DFT results

Task: estimate the r2SCAN+rVV10 result for C<sub>4</sub>H<sub>6</sub>PtS<sub>6</sub> in P2<sub>1</sub>/c.
Answer: electron mass (at 11° from a) 0.85 m_e, electron mass (at 11° from the normal to the ab plane) 3.0 m_e and electron mass (along b) 3.5 m_e

Q: What does r2SCAN shifted to the HSE06 gap give for Cs2TlLuF6 in Fm-3m?
A: The onset of direct absorption at 10 per μm is 6.33 eV, the direct absorption at 589 nm is 0.00 per μm and the efficiency of an ideal solar cell 0.5 μm thick by direct absorption is 0.0 %.

Task: estimate the r2SCAN result for TiRhPdGa in I-4m2.
Answer: mean Bader charge (Ti) 1.49 e, mean Bader charge (Rh) -0.93 e, mean Bader charge (Pd) -0.79 e and mean Bader charge (Ga) 0.23 e

Q: What does r2SCAN give for La<sub>6</sub>Pt<sub>2</sub>In in C2/m?
A: The absorption of a small sphere in water (400 to 700 nm) is 19 μm²/μm³ and the absorption of a small sphere in water (700 to 1350 nm) is 4.5 μm²/μm³.